Calculated properties

FeB-type HfSi (space group Pnma)
functional: DFT-HSE06
remark: without LO-TO splitting
highest optical phonon frequency at Γ: 410 cm-1

Al3As6Ga2In (space group P3m1)
functional: DFT-r2SCAN
remark: without LO-TO splitting
highest optical phonon frequency at Γ: 382 cm-1